First-principles data

SrAl4 [I4/mmm] by DFT-HSE06 → ΔE$_{f}$ 0.0 eV per atom
NbWSbP [Imm2], on the lattice of NbWAsP by r2SCAN+D3(BJ)-ATM → DOS within ~0.2 eV of E$_{F}$ 0.353 states/eV per atom, ⟨v$_{F}$⟩ 5.426 10⁵ m/s